Calculated properties

At the PET-MAD-S 1.6 (machine-learned potential) level, BaPb₂ (space group No. 62) shows an E_form of -0.61 eV per atom.
At the DFT-r2SCAN level, MnAgIn₂SeS₃ (space group No. 8) (remark: doubtful: it includes the strain energy of another functional's geometry) shows an E_form of -0.61 eV per atom.